Computed values

PBEsol ΔSCF on r2SCAN+rVV10 geometries run on aminated monoclinic HfO₂(001) slab with 3.8 NH₂ and 3.8 OH per nm², both in bridge sites, surface O atom (bonded to 2 Hf, and to Mo of the adsorbate; accepting an H bond from O; 0.4 Å below the adsorbate-free surface's top heavy atom) beside intact adsorbed MoO2Cl2, coverage 0.95 per nm² (remark: its lab check passed, but had no case like this; the surface is metastable, as it has a lower form) finished: BE(O 1s) relative to E_vac of the surface prior to adsorption (single-line experimental calibration) = 535.44 eV, binding energy offset of the oxygen 1s photoemission peak from the substrate's own peak = 0.62 eV